Computed values

Crystal; Space group; Case; Method; Remark; Electron work function [eV]
Ru2CoCu(11-20) surface; P-6m2; 7.8 Å thin film; HSEsol; doubtful; 4.25
Pd2Bi(10-10) surface; P-62m; 13.3 Å thin film; PBEsol; -; 4.45
GaBi2(100) surface; I4/mmm; 9.3 Å thin film; r2SCAN; -; 4.15
LaRu2Si2N(100) surface; I4/mmm; 10.2 Å thin film; PBEsol; -; 4.29
CaPd4In2; -; (100) film, about 12 Å thick (on the ordered crystal's own axes), with Ba for the outermost Ca; r2SCAN; -; 3.37
Pd4Au4Ag; -; (100) film, about 8 Å thick (on the ordered crystal's own axes), with Cu for the outermost Au; r2SCAN; -; 4.74
Mg2B(010) surface; C2/m; 9.4 Å thin film; LDA; -; 3.49
Fe2Co3Ga; P-3m1; (10-10) surface, 6.9 Å film; r²SCAN+rVV10; -; 4.51
gamma-lithium iron(III) oxide(001) surface; I41/amd; 8.1 Å thin film; PBEsol; doubtful; 4.27
BaCu2In(10-10) surface; P63/mmc; 11.7 Å thin film; TASK; -; 2.02
TaMoO4; I41md; (100) surface, 3.4 Å film; r2SCAN; -; 5.48
Li2TeI6; -; neutral Li-on-Te antisite in a sheet, 63-atom cell; mBEEF; -; 6.54
AuAg3(010) surface; Cmcm; 9.9 Å thin film; rMS-RPBEl; -; 4.45
HfZrS2Te2; -; Sc_Hf in a sheet, 1-in-6 replacement; r2SCAN; doubtful; 5.48
LaPd2Ga(10-10) surface; P63/mmc; 7.6 Å thin film; PBEsol; -; 3.44
VRh2(100) surface; Pnma; 10.3 Å thin film; r²SCAN+SOC; -; 4.40
titanium monosilicide; -; (010) film, thickness ≈ 8 Å, Nb substituted for the outermost Ti; PBEsol; -; 3.89
ordered Hf0.5Ti0.5Si2(100) surface; Pmma; 9.0 Å thin film; r²SCAN+SOC; -; 4.49
Y5Bi4S(001) surface; I4/m; 9.2 Å thin film; r2SCAN; -; 3.45
TiFeIrGa; F-43m; (110) surface, 10.5 Å film; PBEsol; -; 4.68
Zr2CoGa(010) surface; P21/m; 3.7 Å thin film; PBEsol; -; 3.99
Nb2S; P4/nmm; (100) surface, 6.7 Å film; LDA; -; 4.00
Sr6MgAg; -; (100) film, approximately 9 Å in thickness, {110}-oriented in the parent tetragonal frame, indium in place of the outermost magnesium; BEEF-vdW; -; 2.88
La2AlSi; Amm2; (010) surface, 11.2 Å film; r²SCAN+SOC; -; 3.13
HfPdNiAl(11-20) surface; P63mc; 10.4 Å thin film; r2SCAN; -; 4.44
rock-salt cadmium oxide(001) surface; -; 11.8 Å thin film; PBEsol; doubtful; 4.97
ScRu2Bi; -; (110) film, thickness ≈ 9 Å, Os substituted for the outermost Ru; r2SCAN; -; 4.10
TaPt2; Pnma; (001) surface, 17.0 Å film; HSE06; -; 4.06
TiSnSe4; C2/m; sheet, 4 layers; rVV10; -; 5.90
Zr2ZnAl; Amm2; (010) surface, 8.4 Å film; r²SCAN+rVV10+SOC; -; 3.40
LaNiIn(10-10) surface; P-62m; 6.4 Å thin film; PBEsol; -; 2.71
Ru2Rh3Pt4(100) surface; C2/m; 5.5 Å thin film; optB88-vdW; -; 4.91